DFT results

| crystal | space group | method | remark | highest optical phonon frequency at Γ [cm^-1] |
|---|---|---|---|---|
| cubic CsLiTeO4 | F-43m, cubic | AM05 | without LO-TO splitting | 837 |